DFT results

Task: estimate the r2SCAN result for trigonal AcHgO<sub>6</sub>I (P312, #149) (+1.5% (0001) biaxial strain).
Answer: out-of-plane strain ε<sub>⊥</sub> for the (0001) orientation -1.824 %